Calculated properties

According to r²SCANh, HfTa7V7WO40 (space group Cm) has a density of 4.75 g/cm³ and an energy above the convex hull of competing phases of 30 meV atom⁻¹.
According to r2SCAN, NaTa14Nb4S4 (space group P4/mmm) has a density of 11.85 g/cm³, an energy above the convex hull of competing phases of 30 meV atom⁻¹, an atomisation energy per atom of 6.95 eV/atom and an electronic density of states at the Fermi level N(EF) of 0.68 per eV per atom.
According to r2SCAN, KMnW2O8 (space group P-1) has a density of 6.32 g/cm³, an energy above the convex hull of competing phases of 28 meV atom⁻¹ and an atomisation energy per atom of 5.85 eV/atom.
As measured, Pt3Al (phase not stated) has a density of 17.453 g/cm³ (X-ray). At the r2SCAN level, Pt3Al (space group Pm-3m) shows a density of 17.28 g/cm³, an energy above the convex hull of competing phases of 17 meV atom⁻¹, an atomisation energy per atom of 5.88 eV/atom and an electronic density of states at the Fermi level N(EF) of 0.69 per eV per atom.
According to r2SCAN, W2Tc3 (space group P42/mnm) has a density of 14.58 g/cm³, an energy above the convex hull of competing phases of 51 meV atom⁻¹, an atomisation energy per atom of 6.89 eV/atom and an electronic density of states at the Fermi level N(EF) of 0.82 per eV per atom.
According to r2SCAN, KHf4Nb2N9 (space group C2/m) has a density of 7.05 g/cm³ and an atomisation energy per atom of 6.63 eV/atom.
At the r2SCAN level, NiPd2Te2 (space group Ibam) shows a density of 9.36 g/cm³, an energy above the convex hull of competing phases of 21 meV atom⁻¹, an atomisation energy per atom of 3.78 eV/atom and an electronic density of states at the Fermi level N(EF) of 0.52 per eV per atom.
According to r2SCAN, Sc3Co7Ni5 (space group Fm-3m) has a density of 7.34 g/cm³, an energy above the convex hull of competing phases of 79 meV atom⁻¹, an atomisation energy per atom of 4.76 eV/atom and an electronic density of states at the Fermi level N(EF) of 0.93 per eV per atom.
In the lab, La2Hf2O7 (pyrochlore, Fd-3m) shows a density of 7.84 g/cm³. According to r2SCAN, LHO (space group P21) has a density of 7.91 g/cm³, an energy above the convex hull of competing phases of 40 meV atom⁻¹ and an atomisation energy per atom of 7.49 eV/atom.
According to r2SCAN, lanthanum dysprosium oxide (space group Pnma) has a density of 7.60 g/cm³ and an energy above the convex hull of competing phases of 18 meV atom⁻¹.
At the r2SCAN level, Rb3W2O8 (space group P-1) shows a density of 5.23 g/cm³, an energy above the convex hull of competing phases of 62 meV atom⁻¹ and an atomisation energy per atom of 5.37 eV/atom.
At the r2SCAN level, Sc5Ni2Sb (space group I4/mcm) shows a density of 4.86 g/cm³, an energy above the convex hull of competing phases of 15 meV atom⁻¹, an atomisation energy per atom of 4.57 eV/atom and an electronic density of states at the Fermi level N(EF) of 0.81 per eV per atom.
According to r²SCAN+rVV10, Sr5PtSe4 (space group R-3m) has a density of 5.25 g/cm³, an energy above the convex hull of competing phases of 55 meV atom⁻¹ and an atomisation energy per atom of 4.68 eV/atom.
At the r2SCAN level, Nb35WN18 (space group Cm) shows a density of 8.44 g/cm³, an energy above the convex hull of competing phases of 17 meV atom⁻¹, an atomisation energy per atom of 6.94 eV/atom and an electronic density of states at the Fermi level N(EF) of 0.38 per eV per atom.
According to r2SCAN, Ba4AuAsS3 (space group P63/mmc) has a density of 5.41 g/cm³, an energy above the convex hull of competing phases of 2 meV atom⁻¹, an atomisation energy per atom of 4.56 eV/atom and an electronic density of states at the Fermi level N(EF) of 0.01 per eV per atom.
According to r2SCAN, YWN3 (space group R-3c) (spin-restricted) has a density of 8.80 g/cm³, an atomisation energy per atom of 6.41 eV/atom and an electronic density of states at the Fermi level N(EF) of 0.014 per eV per atom.
At the r²SCAN+rVV10 level, Ba8CaAg3Bi4O24 (space group Pm-3m) shows a density of 7.42 g/cm³, an energy above the convex hull of competing phases of 58 meV atom⁻¹, an atomisation energy per atom of 4.58 eV/atom and an electronic density of states at the Fermi level N(EF) of 0.24 per eV per atom.
According to r²SCAN+rVV10, K3SbH2 (space group P31) has a density of 2.54 g/cm³ and an atomisation energy per atom of 2.13 eV/atom.
According to r²SCAN+rVV10, Na12Ag3GaCl16 (space group Im-3m) has a density of 2.95 g/cm³ and an atomisation energy per atom of 3.25 eV/atom.
According to r2SCAN, ZnBe3Te4 (space group P-43m) has a density of 5.19 g/cm³, an energy above the convex hull of competing phases of 17 meV atom⁻¹ and an atomisation energy per atom of 3.22 eV/atom.
At the r2SCAN level, K3IrO5 (space group P1) shows a density of 4.08 g/cm³, an energy above the convex hull of competing phases of 13 meV atom⁻¹ and an atomisation energy per atom of 3.96 eV/atom.
At the r2SCAN level, KSc4As3Te2 (space group R-3m) shows a density of 4.71 g/cm³, an energy above the convex hull of competing phases of 45 meV atom⁻¹, an atomisation energy per atom of 4.52 eV/atom and an electronic density of states at the Fermi level N(EF) of 0.13 per eV per atom.
At the r²SCAN+rVV10 level, Rb2CuTaSe4 (space group Fddd) shows a density of 5.02 g/cm³ and an atomisation energy per atom of 4.23 eV/atom.
According to r2SCAN, BaSc2TeSe3 (space group Cmcm) has a density of 5.10 g/cm³ and an atomisation energy per atom of 4.84 eV/atom.
According to r2SCAN, W3TeS5 (space group Pnma) has a density of 7.41 g/cm³, an energy above the convex hull of competing phases of 21 meV atom⁻¹ and an atomisation energy per atom of 5.29 eV/atom.
At the r2SCAN level, RbAlTiO4 (space group Pna21) shows a density of 3.12 g/cm³ and an atomisation energy per atom of 5.97 eV/atom.
According to r²SCANh, Ag15InGaP15N32 (space group I-4) has a density of 6.34 g/cm³.
According to r2SCAN, Al5GeP4 (space group R3m) has a density of 2.60 g/cm³, an energy above the convex hull of competing phases of 56 meV atom⁻¹, an atomisation energy per atom of 4.08 eV/atom and an electronic density of states at the Fermi level N(EF) of 0.13 per eV per atom.
According to r2SCAN, Ca4Cd3ZnHf8O24 (space group P-1) has a density of 7.46 g/cm³, an energy above the convex hull of competing phases of 38 meV atom⁻¹ and an atomisation energy per atom of 6.50 eV/atom.
Measurements on Ag2Te (P21/c) find a density of 8.405 g/cm³ (hessite, III, monoclinic, 298 K, X-ray density) and a cohesive energy of 2.82 eV per atom (heats of formation). According to r²SCAN+rVV10, beta-disilver telluride has a density of 8.07 g/cm³, an energy above the convex hull of competing phases of -30 meV atom⁻¹ and an atomisation energy per atom of 3.03 eV/atom.
According to r²SCAN+rVV10, CaAlAs (space group P4/nmm) has a density of 3.17 g/cm³, an atomisation energy per atom of 3.76 eV/atom and an electronic density of states at the Fermi level N(EF) of 0.254 per eV per atom.
According to r2SCAN, Hf5As4 (space group I4/m) has a density of 9.82 g/cm³, an energy above the convex hull of competing phases of 188 meV atom⁻¹, an atomisation energy per atom of 5.70 eV/atom and an electronic density of states at the Fermi level N(EF) of 0.46 per eV per atom.